an extra Na atom in amorphous La2O3 (Fermi level at mid-gap) was studied in HSE06 on r2SCAN geometries (remark: not checked against measurements; a learned potential made the glass), where its most stable charge state equals 1 e.